{"compound": "oxygen interstitial near the heterointerface of an amorphous ZrO2 film on amorphous Al2O3", "system": "on the a-ZrO2 side, 5.3 Å from interface 1, bonds to Zr: 3 at charge +2, 3 at charge -2", "method": "HISS", "remark": "one site in one model; the defect moves or rebonds away from this site; not converged with the cell's size; its depth differs with its charge; the same calculation in HSE06 missed its lab check", "transition level above valence band of amorphous ZrO2 (+2/0) [eV]": 1.07}